1. 4H-SiC, complex of P incorporated on the C sublattice and vanadium incorporated on the Si sublattice, 4H polytype, charge +1, spin 1/2, on the quasi-cubic site of C and the quasi-cubic site of Si, about Cs symmetry, nucleus: C with 3 Si at 1.87 to 1.91 Å and 1 V at 1.89 Å, 1.89 Å from the atom with the most spin: r²SCAN on HSE06 geometries (remark: in a test radical the isotropic part was over 25% off the all-electron value) isotropic HFCC for ¹³C -19.2 MHz, axial component b of the carbon-13 hyperfine tensor (A∥ = a + 2b) -2.24 MHz
2. cubic diamond (C), Mn on C's site, charge 0, spin 1/2, about D2d symmetry, nucleus: C with 4 C at 1.54 to 1.55 Å, 2.96 Å from the atom with the most spin, mean of 8 alike: PBEsol on HSE06 geometries isotropic HFCC for ¹³C -1.19 MHz, axial component b of the carbon-13 hyperfine tensor (A∥ = a + 2b) 0.78 MHz, net unpaired spin inside the atomic Voronoi polyhedron -0.001 electrons